Computed values

At the r²SCAN level, a Ga atom (neighbours O at 1.86, 1.87, 1.87 and 1.92 Å; nearest metal Zn at 2.83 Å) in non-crystalline Ga-Zn oxide of metal composition Ga:Zn = 1:2 (defect-free, melt-quenched sample 4) (remark: not checked against measurements; a learned potential made the glass) shows a Ga 1s XPS binding energy shift (initial-state approximation) referenced to the mean of all Ga sites in the defect-free film of 0.49 eV.
According to r²SCAN, wurtzite GaN with Ca on 25% of the cation sites and Sn on 25% of the cation sites (stress-free, one quasi-random Ga24Ca12Sn12N48 cell, lowest unconstrained path found for polarization reversal in 48 formula units) (remark: not checked against measurements) has a ferroelectric switching barrier of 64.3 meV per formula unit.
At the r²SCAN level, the C_i–S_Ru defect pair in hexagonal Ru in P6_3/mmc (96-site cell, 2.45 Å separation, no common host neighbours, C with 5 Ru neighbours) shows a S off-site displacement of 0.65 angstrom.
According to HSE06 ΔSCF, a Ge atom (bonded to 3 Si at 2.38 to 2.42 Å and 1 Ge at 2.43 Å; 3.8 Å from the defect's centre; 0.7 Å into the Si0.5Ge0.5 from the interface) at a Ge vacancy (charge -1; spin moment 1 μB; 3.5 Å into the Si0.5Ge0.5 from the interface) in a stack of pseudomorphic Si0.5Ge0.5/Si(001) (remark: atoms' shifts narrowly missed their lab check; one small model of the interface; the mean of any spin-split line) has a Ge 2p binding energy shift referenced to the average in the interior of defect-free Si0.5Ge0.5 of -0.34 eV.
According to r2SCAN+rVV10, the reaction C2H5* + H* → C2H6(g) (recombinative desorption) at two neighbouring top atoms (N-C2H5 and N-H) on H-terminated InN(000-1) apart from the reaction site (H-covered to 0.75 monolayer, 1.30 nm² periodic surface cell) (remark: not checked against measurements) has a reaction energy to the separated products of 3.78 eV.
At the r²SCAN level, tetragonal P42/nmc ZrO2 with Mg and Mo substituting 6.25% and 6.25% of the cations, respectively (zero stress, one Zr28Mg2Mo2O64 special quasirandom structure (SQS)) (remark: the same calculation in r2SCAN+rVV10 missed its lab check) shows a ΔE vs. Pca2_1 of -1.1 meV per formula unit.
At the r²SCAN level, Sb-substituted R3m InGaZnO4 (Zn-site fraction 4%, dopant density 4.9×10²⁰ cm⁻³) (crystal with separate Ga and Zn layers, neutral dopants in a periodic supercell, undoped r2SCAN lattice parameters, Cs site symmetry, without SOC) (remark: the same calculation in HSE06 missed its lab check) shows a conductivity effective mass along c (pristine host, rigid-band model, same electron density) of 0.355 m₀ and a m*_opt ⊥ c (undoped host, rigid bands, same n) of 0.354 m₀.
At the transition-state theory on RPBE with r2SCAN+rVV10's prefactor level, an isolated Al adatom at a close-packed step edge of Ir(100) (remark: the same calculation in r2SCAN+rVV10 missed its lab check on barriers) shows a per-path rate constant for hopping along the foot of the step at 25 °C of 3.7 s⁻¹, a per-path rate constant for hopping along the foot of the step at 100 °C of 1100 s⁻¹, a per-path rate constant for hopping along the foot of the step at 250 °C of 740000 s⁻¹ and a per-path rate constant for hopping along the foot of the step at 400 °C of 2.7e+07 s⁻¹.
At the transition-state theory on HSE06-D3(BJ)//r2SCAN+rVV10 level, the reaction O-H* + SiH2Me2 → O-SiHMe2* + H2 (first ligand exchange) on α-cristobalite SiO2(101) with 4.9 single silanols per nm² (1.63 nm² cell) (remark: r2SCAN+rVV10 missed its lab check on barriers) shows a log10 surface reaction rate constant (s⁻¹, from the adsorbed state, 300 °C) of -2.1 and a log10 surface reaction rate constant (s⁻¹, from the adsorbed state, 400 °C) of 0.0.
At the PBEsol on HSE06 geometries level, an Au substitutional in Ge-I (at the measured lattice, charge -2, spin 1/2, about Cs symmetry, nucleus: Ge with 4 Ge at 2.43 to 2.46 Å, 6.12 Å from the atom with the most spin) (remark: not a gapped ground state in this method; sensitive to the k-mesh; the isotropic part lacks core polarization) shows a ⁷³Ge Fermi contact hyperfine interaction of -6.93 MHz and a uniaxial part (A∥ − A_iso)/2 of the Ge-73 hyperfine tensor of -0.72 MHz.
According to HSE06 ΔSCF on r2SCAN+rVV10 geometries, a Cl atom (bonded to Hf, and to Zr of the surface; accepting an H bond from O; one of 2 alike) of intact adsorbed HfCp2Cl2 on hydroxyl-covered monoclinic ZrO2(-111) with a bridging OH density of 4.5 × 10¹⁴ cm⁻² (at a coverage of 0.75/nm²) (remark: not checked against measurements; partly dissociated, with a bond stretched by over 18%; at best metastable, as a reacted form is lower; a bond of the surface opens) has a core-level Cl 2p3/2 binding-energy shift (relative to Cl bonded to Hf in gaseous HfCp2Cl2) of -0.71 eV.
According to LAK on r2SCAN geometries, an H that isn't a hydroxyl's at an O vacancy holding one H (charge 0; with one electron trapped on metals) in amorphous oxide with a metal composition of In:Ga:Zn = 5:1:3 (remark: not checked against measurements; a learned potential made the glass; such forms are almost never the stable ones; most sites may ionize in a larger cell; some sites aren't minima in HSE06; some sites ionize in HSE06) has a mean value of the isotropic ¹H hyperfine parameter over 5 sites of 54 MHz, an A_iso(¹H) (min. of 5 sites) of 12 MHz, a maximum isotropic hfc constant for ¹H (5 sites) of 84 MHz and a ¹H isotropic HFCC std. dev. (1σ, 5 sites) of 32 MHz.
According to HSE06 on r2SCAN geometries, an O atom (bonded to 1 Ga and 3 Zn; 3.17 Å from the defect) at interstitial H (charge -1; as a hydroxyl; nearest metals Zn at 2.6 Å, Zn at 2.6 Å, Zn at 2.6 Å, Ga at 2.6 Å and Zn at 2.8 Å) in amorphous In-Ga-Zn oxide (In:Ga:Zn = 1:3:6) (remark: such values missed their lab check; a learned potential made the glass; it may ionize in a larger cell; metals trap two of the electrons, and in HSE06 such forms are almost never as stable as charge +1; includes a lasting rearrangement of the glass) has an oxygen-17 quadrupolar coupling C_Q of -2.72 MHz.
According to r2SCAN on r2SCAN+rVV10 geometries, an O atom (in C4H9O; bonded to C, and to 2 Zn of the surface) of the adsorbed product of the step OH* + tBuOH → OtBu* + H2O on hydroxylated (0001) surface of wurtzite ZnO with 5.6 bridging OH groups per nm² (at a coverage of 0.92/nm²) (remark: the slab has an unscreened polarization field; the product may have lower forms) has a Bader atomic charge q(O) in the electronic ground state of -1.20 e, a Bader charge on O in the core-hole state, including the charge of the hole of -0.74 e and a gain in QTAIM electron population of the adsorbate due to the core hole (exaggerates the charge transfer) of 0.29.
At the PBEsol level, F at the Ru(0001)/Si-terminated 3C-SiC(111) coincidence interface (1 solute per 0.76 nm², 4:3 surface unit cell match, twist angle 30°, SiC strain 1.4% and 1.4%) (remark: the same calculation in r2SCAN missed its lab check; an idealized interface, with no sites tried inside the SiC; includes a transfer of charge that parted faces wouldn't have) shows a free-surface minus interface segregation energy per solute atom (Rice-Wang, negative = embrittling), with the solute on the SiC fracture surface of -4.85 eV.
According to r2SCAN+rVV10, the reaction N(surface) + O2(g) → 2 O(surface) + 1/2 N2(g) on initially bare cubic TaN(100), after replacing 7.8 N per nm² by 2 O each (0.77 nm² cell) (remark: not checked against measurements; a rebuilt layer, which a real surface needn't reach; r2SCAN+rVV10's magnetism here may be an artefact; the slab may be too thin; the starting surface has a lower form) has a coverage-averaged reaction energy, 0 → this coverage of -6.89 eV.